First-principles data

Within HSE06, N_O near the SiO2/Al0.25Ga0.75N polar-face interfaces (2.1 Å into the amorphous SiO2 from interface 2, the N face, (000-1), of Al0.25Ga0.75N against SiO2, at a site bonded to 1 Ga + 1 Si) (remark: one site in one model; this method missed its lab check) is found to have a U_eff (q = +1) of 0.80 eV and a U_eff (q = 0) of 0.55 eV. As-for-Ga substitution near the interface of Al2O3 with As-terminated GaAs(001) (2.5 Å into the GaAs from interface 2, the lower As-terminated (001) face of GaAs against Al2O3, at a site bonded to 4 As) was studied in r2SCAN (remark: one site in one model; the same calculation in HSE06 missed its lab check), where its U_eff (q = +1) equals 0.06 eV. Within TASK, Si replacing C near the interface between nitrided SiO2 and the 4H-SiC(11-20) substrate (2.1 Å into the 4H-SiC from interface 2, at a site bonded to 4 Si) (remark: one site in one model; the same calculation in HSE06 missed its lab check) is found to have a U_eff (q = +1) of 0.68 eV. Within HSE06, a near-interface V_Ga at HfO2/GaN(0001) (3.5 Å into the GaN from interface 1, the Ga face, (0001), of GaN against HfO2, at a site bonded to 4 N) (remark: one site in one model; the defect moves or rebonds away from this site; includes a wider rearrangement of the stack; this method missed its lab check) is found to have a U_eff (q = +2) of 1.04 eV. Within HISS, oxygen interstitial near the heterointerface of an amorphous Al2O3 film on amorphous InGa3Zn2O8 (6.9 Å into the amorphous InGa3Zn2O8 from interface 2, bonded to 2 O at charge +2, bonded to 1 Ga + 2 In at charge -2) (remark: one site in one model; includes a wider rearrangement of the stack; the defect moves or rebonds away from this site; not converged with the cell's size; its depth differs with its charge; the same calculation in HSE06 missed its lab check) is found to have a U_eff (q = 0) of 0.79 eV and a U_eff (q = -1) of -0.98 eV. V_Si near the interface of Al2O3 on the 4H polytype of SiC, (0001) face (5.9 Å into the 4H-SiC from interface 1, the Si face, (0001), of 4H-SiC against Al2O3, at a site bonded to 4 C) was studied in HSE06 (remark: one site in one model; the defect moves or rebonds away from this site; this method missed its lab check), where its U_eff (q = +1) equals 0.67 eV, its U_eff (q = 0) equals 0.03 eV and its U_eff (q = -1) equals 0.33 eV. Within TASK, a Si vacancy near the interface of SiO2 on Si0.75Ge0.25(110) strained to Si (8.7 Å into the Si0.75Ge0.25 from interface 1, at a site bonded to 4 Si) (remark: one site in one model; a nearby site is lower; a lower state of another sort isn't counted; the same calculation in HSE06 missed its lab check) is found to have a U_eff (q = -1) of 0.04 eV.